crystal  symmetry  method  result
MgRu2P2  #139  r²SCAN  first-neighbor distance r(P–P) 2.25 Å; shortest Ru–P bond length 2.32 Å; shortest Mg–Ru bond length 3.03 Å
La4CoBi  #15  r²SCAN  shortest La–Co bond length 2.48 Å; shortest La–Bi bond length 3.47 Å